Relaxed structures from a DFT study of the reaction N-H* + Nb(OEt)5 → N-Nb(OEt)4* + EtOH (first ligand exchange) on β-Si3N4(0001) with 6.0 NH2 and 6.0 NH per nm²

They can include metastable forms, forms that only their symmetry keeps from distorting, and reference structures, such as a clean host or a free molecule. Many lattices were held, and may come from another functional. Learned potentials proposed many of the starting structures, and made any amorphous part.

A slab (8 C, 64 H, 69 N, 1 Nb, 4 O and 45 Si atoms), relaxed in r2SCAN+rVV10 with the first 60 atoms held:
191
Lattice="13.1581 0 0 -6.5791 11.3953 0 0 0 27.5" pbc="T T F"
H 10.907 0.976 6
H 6.859 1.361 6
H 1.971 1.461 6
H 4.328 4.775 6
H 0.28 5.159 6
H 8.55 5.26 6
H -2.251 8.573 6
H 6.859 8.958 6
H 1.971 9.058 6
H 4.546 1.866 6.36
H -0.657 2.727 6.36
H 9.269 3.005 6.359
H -2.033 5.664 6.36
H 5.922 6.525 6.36
H 2.689 6.803 6.359
H 4.546 9.463 6.36
H -0.657 10.323 6.36
H -3.89 10.602 6.359
N 8.772 0 7.197
Si 10.487 0.212 7.197
Si 7.731 1.379 7.197
Si 1.52 2.207 7.197
N -0.203 2.392 7.197
N 4.609 2.426 7.197
N 8.752 2.779 7.197
N 2.193 3.798 7.197
Si 3.908 4.011 7.197
Si 1.152 5.177 7.197
Si 8.099 6.006 7.197
N -1.97 6.225 7.197
N 6.376 6.191 7.197
N 2.173 6.577 7.197
N -4.386 7.597 7.197
Si -2.672 7.809 7.197
Si 7.731 8.975 7.197
Si 1.52 9.804 7.197
N -0.203 9.989 7.197
N 4.609 10.023 7.197
N -4.406 10.375 7.197
N 4.386 0 8.649
N 10.985 1.02 8.649
N 1.97 1.372 8.649
N 6.783 1.406 8.649
Si 5.059 1.591 8.649
Si -1.152 2.42 8.649
Si 9.251 3.586 8.649
N -2.193 3.799 8.649
N 4.406 4.818 8.649
N 0.203 5.205 8.649
N 8.549 5.171 8.649
Si -1.52 5.389 8.649
Si 5.427 6.218 8.649
Si 2.672 7.384 8.649
N 4.386 7.597 8.649
N -2.173 8.617 8.649
N 1.97 8.969 8.649
N 6.782 9.003 8.649
Si 5.059 9.188 8.649
Si -1.152 10.017 8.649
Si -3.908 11.183 8.649
Si 10.492 0.201 10.101
Si 7.739 1.391 10.101
Si 1.505 2.208 10.102
N -0.219 2.392 10.096
N 4.616 2.413 10.095
N 8.762 2.792 10.094
N 2.192 3.798 10.132
Si 3.913 3.998 10.1
Si 1.158 5.188 10.101
Si 8.086 6.007 10.101
N -1.961 6.212 10.095
N 6.361 6.189 10.094
N 2.183 6.588 10.094
N -4.386 7.598 10.129
Si -2.665 7.798 10.101
Si 7.739 8.988 10.1
Si 1.505 9.804 10.099
N -0.219 9.988 10.095
N 4.615 10.009 10.095
N -4.4 10.391 10.094
N 2.193 11.394 10.126
N 4.384 0.002 11.646
N 10.992 1.001 11.554
N 1.952 1.379 11.558
N 6.794 1.424 11.551
Si 5.077 1.588 11.556
Si -1.162 2.408 11.559
Si 9.248 3.603 11.556
N -2.191 3.799 11.649
N 4.408 4.802 11.556
N 0.218 5.224 11.557
N 8.533 5.175 11.554
Si -1.505 5.388 11.558
Si 5.419 6.203 11.555
Si 2.672 7.397 11.551
N 4.388 7.595 11.649
N -2.173 8.603 11.553
N 1.95 8.967 11.555
N 6.793 9.017 11.552
Si 5.075 9.183 11.554
Si -1.167 10.006 11.555
Si -3.913 11.201 11.556
N -0.159 2.415 12.944
N 4.572 2.454 12.941
N 8.748 2.731 12.937
N 6.423 6.216 12.938
N -2.013 6.258 12.936
N -0.163 10.016 12.935
N 4.557 10.049 12.935
N -4.407 10.326 12.938
Si 10.471 0.229 13.015
Si 7.718 1.369 13.017
Si 1.536 2.209 13.021
Si 3.9 4.019 13.017
Si 1.14 5.16 13.021
Si 8.119 6.007 13.018
N 2.195 6.52 12.952
Si -2.681 7.828 13.02
Si 7.725 8.961 13.011
Si 1.529 9.827 13.002
N 8.768 0.006 13.146
N 2.194 3.8 13.182
N 8.77 7.597 13.173
H 4.172 1.82 13.633
H 9.501 2.685 13.626
H -0.506 3.085 13.632
H -2.404 5.627 13.636
H 3 6.38 13.572
H 6.086 6.903 13.615
H 4.195 9.419 13.648
H -3.643 10.264 13.614
H -0.51 10.672 13.636
H 1.933 7.925 14.187
N 10.886 1.11 14.438
N 6.745 1.27 14.431
N 2.106 1.379 14.43
N 4.335 4.94 14.417
N 0.137 5.095 14.425
N 8.675 5.176 14.427
N -2.275 8.732 14.43
N 1.999 8.934 14.421
N 6.719 8.893 14.416
H 5.317 5.145 14.547
H 1.793 0.425 14.553
H 11.863 1.3 14.618
H 6.106 2.023 14.643
H 8.355 4.226 14.562
H -0.478 5.884 14.581
H -1.306 8.928 14.649
H 6.083 9.665 14.566
H 7.245 0.936 15.248
H 10.405 0.754 15.256
H 2.012 1.913 15.285
H 3.904 4.624 15.277
H 0.657 4.89 15.269
H 8.618 5.713 15.283
H -2.752 8.409 15.263
H 7.211 8.655 15.267
H -1.723 11.126 16.032
Nb 1.609 9.237 16.31
H 8.988 2.373 16.401
O -0.214 9.816 16.408
H 5.405 7.527 16.589
H 4.744 9.938 16.589
O 2.117 11.103 16.582
H 2.076 5.665 16.702
O 1.108 7.456 16.797
C -1.101 10.798 16.876
H 6.057 0.275 17.218
H 10.358 0.564 17.445
C 8.746 1.982 17.394
O 3.198 8.802 17.361
C 9.263 0.564 17.548
H 7.661 2.022 17.526
C 1.653 6.346 17.459
C 5.482 8.123 17.502
C 4.512 9.289 17.45
H -0.23 5.3 17.646
H 6.512 8.482 17.606
H -2.55 9.403 17.657
C -1.967 10.262 17.999
H 9.208 2.634 18.14
H 2.49 6.684 18.085
C 0.596 5.636 18.28
H -2.66 11.035 18.345
H 5.254 7.483 18.359
H 4.619 9.904 18.356
H 9.043 0.182 18.556
H 1.024 4.764 18.784
H -1.354 9.942 18.846
H 0.189 6.308 19.04
